Computed values

compound, symmetry, system, theory, strain energy E_s [meV/atom], mean in-plane stress σ_∥ (positive = tensile) [GPa]
In5GaAs3PSb2, P1, -2.4% biaxial strain in the (010) plane, r2SCAN+D3(BJ)-ATM, 8.846, -2.109